Simulation summary

When Os on Zn's site in wurtzite ZnO (P63mc) (charge +1, spin 3/2, about Cs symmetry, nucleus: Zn with 4 O at 1.95 Å, 3.47 Å from the atom with the most spin, mean of 2 alike) is calculated with hybrid DFT (HSE06) (remark: the ground state is unsure), the eQV_zz/h (⁶⁷Zn) is 10.4 MHz, the quadrupolar asymmetry parameter ηQ is 0.14, the Voronoi spin population of the atom is 0.013 electrons, the spin-up minus spin-down s occupation in the atom's PAW sphere is 0.004 electrons, the integrated p spin density inside the atomic PAW sphere is 0.005 electrons and the d-projected spin magnetization within the atom's PAW sphere is 0.005 electrons.